Computed values

Q: What does PBEsol on r²SCAN geometries give for carbon interstitial at an intrinsic-type stacking fault with (111) fault plane in platinum (Pt) (Fm-3m) (remark: not checked against measurements)?
A: The segregation energy for the most stable site in the planar fault, with negative values meaning binding is -0.194 eV.

Q: What does rev-vdW-DF2 give for the 1:1 reaction of gaseous TiBr4 and Si3H8 yielding solid TiSi plus 2 SiBr2 and 4 H2 in the gas phase (remark: this method missed its lab check, putting depositions too far uphill)?
A: The electronic energy of reaction is 2.53 eV, the ΔG_rxn (200 °C, each gas at 1 bar) is 0.08 eV, the ΔG_rxn (300 °C, each gas at 1 bar) is -0.37 eV and the ΔG_rxn (400 °C, each gas at 1 bar) is -0.83 eV.